First-principles data

the aqueous cleavage of the Si-O bond of SiF-O at a corner of the cube Si8O12, whose other corners bear H (a cluster model of SiO2) by water, 3 further explicit waters, in pure water, associative path by r2SCAN-D4/SMD//B3LYP-D4 (remark: this method missed its lab check; the change with temperature is unreliable) => log10 of the Eyring rate constant per bond (s⁻¹) in pure water at 80 °C 3.2, log10 of the Eyring rate constant per bond (s⁻¹) in pure water at 160 °C 3.4
Sc-O bond breaking by F⁻(aq) in Sc2O3 modeled as a ScF2(H2O)-OSc(OH)2(H2O) cluster, 3 further explicit waters, etchant at 1 mol/L, a path on which the metal first binds the new group by ωB97M-V/C-PCM//B3LYP-D4 (remark: this method missed its lab check; the change with temperature is unreliable; the metal has fewer neighbors than in many solids, so may react far more easily than its film; the metal may hold too few waters; ωB97M-V's barriers on metals are below measured ones; forms with a further bridge, which can be much lower, were left out) => log10 of the Eyring rate constant per bond (s⁻¹) at 80 °C and 1 M etchant 3.2
aqueous Si–Ge oxidation reaction between H2O2 and the Si(GeH3)(OH)2–GeH3 molecular cluster model of SiGe, 3 further explicit waters, etchant at 1 mol/L, multistep oxidation by PBE0-D3(BJ)/SMD//B3LYP-D4 (remark: this method missed its lab check; the change with temperature is unreliable; ωB97M-V's barriers for Ge and SiGe are far above those from measured etch rates) => log10 of the Eyring rate constant per bond (s⁻¹) at 80 °C and 1 M etchant -1.1
aqueous-phase B–O bond scission by H2O in the BF2–OSi(OH)3 cluster model of borosilicate glass, 3 further explicit waters, in pure water, associative path by PBE0-D3(BJ)/SMD//B3LYP-D4 (remark: this method missed its lab check; the change with temperature is unreliable) => log10 of the Eyring rate constant per bond (s⁻¹) in pure water at 80 °C 5.7, log10 of the Eyring rate constant per bond (s⁻¹) in pure water at 160 °C 7.2
the aqueous cleavage of the Si-N bond of SiF3-N(SiH3)2 (a cluster model of silicon nitride) by water (helped by NH4⁺), 3 further explicit waters, etchant at 1 mol/L, associative path by LC-ωPBE-D3(BJ)/SMD//B3LYP-D4 (remark: this method missed its lab check; the change with temperature is unreliable; ωB97M-V's Si-N barriers are far below those from measured etch rates) => log10 of the Eyring rate constant per bond (s⁻¹) at 80 °C and 1 M etchant 5.1
aqueous Si–O hydrolysis (cluster: Si(OSiH3)2(OH)-OSiH3, model for: SiO2, reagent: H2O, assisting species: HF), 3 further explicit waters, etchant at 1 mol/L, associative path by r2SCAN-D4/SMD//B3LYP-D4 (remark: this method missed its lab check; the change with temperature is unreliable) => log10 of the Eyring rate constant per bond (s⁻¹) at 80 °C and 1 M etchant -0.2
reaction of HF(aq) with the silicon nitride model cage Si4(NH)6 that breaks the Si–N bond of Si(NH2)-NH at one corner (remaining corners terminated with H), 3 further explicit waters, etchant at 1 mol/L, direct path with no adduct by ωB97M-V/C-PCM//B3LYP-D4 (remark: this method missed its lab check; the change with temperature is unreliable; ωB97M-V's Si-N barriers are far below those from measured etch rates) => log10 of the Eyring rate constant per bond (s⁻¹) at 80 °C and 1 M etchant 7.2
Si-Ge bond oxidation by H2O2 + HCl in water (SiGe, cluster model Si(GeH3)(OH)2-GeH3), 3 further explicit waters, etchant at 1 mol/L, its parts already together, multistep oxidation by r2SCAN-D4/SMD//B3LYP-D4 (remark: this method missed its lab check; the change with temperature is unreliable; ωB97M-V's barriers for Ge and SiGe are far above those from measured etch rates) => per-bond log10 TST rate (rate in s⁻¹) for 1 M preassociated etchant at T = 80 °C 3.7
the aqueous oxidation of the Ge-Si bond of Ge(SiH3)(OH)2-SiH3 (a cluster model of SiGe) by HO2⁻, 1 further explicit water, etchant at 1 mol/L, multistep oxidation by LC-ωPBE-D3(BJ)/SMD//B3LYP-D4 (remark: this method missed its lab check; the change with temperature is unreliable; with so few waters the separated reactants lie too high, so the etchant seems too reactive; ωB97M-V's barriers for Ge and SiGe are far above those from measured etch rates) => log10 of the Eyring rate constant per bond (s⁻¹) at 80 °C and 1 M etchant 4.7
the aqueous oxidation of the Si-Ge bond of Si(GeH3)(OH)2-GeH3 (a cluster model of SiGe) by H2O2 with HF, 3 further explicit waters, etchant at 1 mol/L, its parts already together, multistep oxidation by LC-ωPBE-D3(BJ)/SMD//B3LYP-D4 (remark: this method missed its lab check; the change with temperature is unreliable; ωB97M-V's barriers for Ge and SiGe are far above those from measured etch rates) => per-bond log10 TST rate (rate in s⁻¹) for 1 M preassociated etchant at T = 80 °C -5.1
reaction of the OH⁻ anion with SiH2(OH)–Ge(SiH3)3 (model compound for SiGe) that cleaves the Si–Ge linkage in water, 3 further explicit waters, etchant at 1 mol/L, direct path with no adduct by ωB97M-V/C-PCM//B3LYP-D4 (remark: this method missed its lab check; the change with temperature is unreliable; ωB97M-V's barriers for Ge and SiGe are far above those from measured etch rates) => log10 of the Eyring rate constant per bond (s⁻¹) at 80 °C and 1 M etchant 4.4
aqueous Si–O hydrolysis (cluster: Si(OH)3-OSi(OH)3, model for: SiO2, reagent: H2O, assisting species: H2SO4), 3 further explicit waters, etchant at 1 mol/L, its parts already together, associative path by ωB97M-V/C-PCM//B3LYP-D4 (remark: this method missed its lab check; the change with temperature is unreliable) => per-bond log10 TST rate (rate in s⁻¹) for 1 M preassociated etchant at T = 80 °C 1.6, per-bond log10 TST rate (rate in s⁻¹) for 1 M preassociated etchant at T = 160 °C 1.7
aqueous cleavage of the Si-O bond of SiF-O at a corner of the cage Si4O6, whose other corners bear H (a cluster model of SiO2) by OH⁻, 3 further explicit waters, etchant at 1 mol/L, associative path by ωB97M-V/C-PCM//B3LYP-D4 (remark: this method missed its lab check; the change with temperature is unreliable) => log10 of the Eyring rate constant per bond (s⁻¹) at 80 °C and 1 M etchant 5.3
Ge–Ge bond scission by HF2⁻ in water for the germanium model cluster Ge(GeH3)2F–GeH3, 3 further explicit waters, etchant at 1 mol/L, associative path by ωB97M-V/C-PCM//B3LYP-D4 (remark: this method missed its lab check; the change with temperature is unreliable; ωB97M-V's barriers for Ge and SiGe are far above those from measured etch rates) => log10 of the Eyring rate constant per bond (s⁻¹) at 80 °C and 1 M etchant -6.8
aqueous cleavage of the Si-O bond of SiF2-O in the ring SiF2O(SiH2O)4 (a cluster model of SiO2) by HF, 3 further explicit waters, etchant at 1 mol/L, associative path by LC-ωPBE-D3(BJ)/SMD//B3LYP-D4 (remark: this method missed its lab check; the change with temperature is unreliable) => log10 of the Eyring rate constant per bond (s⁻¹) at 80 °C and 1 M etchant 4.1
the aqueous cleavage of the Si-H bond of SiH(GeH3)2-H (a cluster model of SiGe) by OH⁻, 3 further explicit waters, etchant at 1 mol/L, associative path by DLPNO-CCSD(T)/CBS//B3LYP-D4 plus ωB97M-V/SMD solvation (remark: this method missed its lab check; the change with temperature is unreliable) => log10 of the Eyring rate constant per bond (s⁻¹) at 80 °C and 1 M etchant -0.6
the aqueous cleavage of the In-Sb bond of In(OH)2(H2O)-SbH2 (a cluster model of InSb) by HCl, 3 further explicit waters, etchant at 1 mol/L, its parts already together, a path on which the metal first binds the new group by PBE0-D3(BJ)/SMD//B3LYP-D4 (remark: this method missed its lab check; the change with temperature is unreliable; the metal has fewer neighbors than in many solids, so may react far more easily than its film; the metal may hold too few waters; ωB97M-V's barriers on metals are below measured ones) => per-bond log10 TST rate (rate in s⁻¹) for 1 M preassociated etchant at T = 80 °C -6.3
the aqueous oxidation of the Si-Si bond of Si(GeH3)(SiH3)(OH)-SiH3 (a cluster model of SiGe) by H2O2, 3 further explicit waters, etchant at 1 mol/L, multistep oxidation by ωB97M-V/C-PCM//B3LYP-D4 (remark: this method missed its lab check; the change with temperature is unreliable) => log10 of the Eyring rate constant per bond (s⁻¹) at 80 °C and 1 M etchant -5.7
acid hydrolysis of the Si-O bond in the silicon oxynitride cluster model Si(NH2)3-OSiH3 by aqueous H3O⁺, 3 further explicit waters, etchant at 1 mol/L, associative path by r2SCAN-D4/SMD//B3LYP-D4 (remark: this method missed its lab check; the change with temperature is unreliable; probably overstates the barrier, as another protonated group would leave first) => log10 of the Eyring rate constant per bond (s⁻¹) at 80 °C and 1 M etchant -2.4, log10 of the Eyring rate constant per bond (s⁻¹) at 160 °C and 1 M etchant 0.2
HF-induced splitting of Si(OSiH3)(OH)2-OSiH3 (SiO2 model cluster) at its Si–O bond under aqueous conditions, 2 further explicit waters, etchant at 1 mol/L, associative path by r2SCAN-D4/SMD//B3LYP-D4 (remark: this method missed its lab check; the change with temperature is unreliable) => log10 of the Eyring rate constant per bond (s⁻¹) at 80 °C and 1 M etchant 3.0
Ga-O bond breaking by F⁻(aq) in Ga2O3 modeled as a GaF2(H2O)-OGa(OH)2(H2O) cluster, 3 further explicit waters, etchant at 1 mol/L, a path on which the metal first binds the new group by ωB97M-V/C-PCM//B3LYP-D4 (remark: this method missed its lab check; the change with temperature is unreliable; the metal has fewer neighbors than in many solids, so may react far more easily than its film; the metal may hold too few waters; ωB97M-V's barriers on metals are below measured ones; forms with a further bridge, which can be much lower, were left out) => log10 of the Eyring rate constant per bond (s⁻¹) at 80 °C and 1 M etchant 7.5
reaction of HF(aq) with the silicon nitride model cage Si4(NH)6 that breaks the Si–N bond of SiH-NH at one corner (remaining corners terminated with H), 3 further explicit waters, etchant at 1 mol/L, associative path by r2SCAN-D4/SMD//B3LYP-D4 (remark: this method missed its lab check; the change with temperature is unreliable; ωB97M-V's Si-N barriers are far below those from measured etch rates) => log10 of the Eyring rate constant per bond (s⁻¹) at 80 °C and 1 M etchant 8.7
Si-N bond breaking by acid hydrolysis (H3O⁺ in water, Si3N4 cluster model Si(OH)3-NH2), 2 further explicit waters, etchant at 1 mol/L, associative path by DLPNO-CCSD(T)/CBS//B3LYP-D4 plus ωB97M-V/SMD solvation (remark: this method missed its lab check; the change with temperature is unreliable; ωB97M-V's Si-N barriers are far below those from measured etch rates) => log10 of the Eyring rate constant per bond (s⁻¹) at 80 °C and 1 M etchant 7.4, log10 of the Eyring rate constant per bond (s⁻¹) at 160 °C and 1 M etchant 8.5
aqueous F⁻ attack on cluster-modeled low-k organosilicate (Si(OSiH3)3-CH3) with Si-C bond rupture, 3 further explicit waters, etchant at 1 mol/L, associative path by r2SCAN-D4/SMD//B3LYP-D4 (remark: this method missed its lab check; the change with temperature is unreliable; B3LYP-D4 and ωB97M-V disagree, so the saddle may be misplaced) => log10 of the Eyring rate constant per bond (s⁻¹) at 80 °C and 1 M etchant -14.8